Calculated properties

Eu2O2S [P-3m1]; mBEEF; magnetic moment 2.40 μB per atom
orthorhombic Co<sub>3</sub>Ni<sub>5</sub> [Cmmm]; DFT-PBEsol; magnetic moment 1.02 μB per atom
CoAgCu4 [P4mm], (110) surface, 3.7 Å film; DFT-r2SCAN; magnetic moment 0.34 μB per atom
CuMnBiSe3 [P21/m], (100) surface, 15.1 Å film; DFT-r2SCAN (remark: not the ground state); magnetic moment 0.83 μB per atom
rhombohedral RbCrSe<sub>2</sub> [R-3m], (11-20) slab, 3.8 Å slab; optB88-vdW; magnetic moment 0.75 μB per atom
monoclinic BiMnSe<sub>3</sub> [P2<sub>1</sub>/m], (010) slab, 3.6 Å slab; DFT-r2SCAN; magnetic moment 0.80 μB per atom
tetragonal RhCo<sub>4</sub>Al<sub>5</sub> [P4/mmm], (101) slab, 11.2 Å slab; r2SCAN+rVV10; magnetic moment 0.25 μB per atom
Mn2Ag2AsS6 [C2/m]; HSE12 (remark: not the ground state); magnetic moment 0.64 μB per atom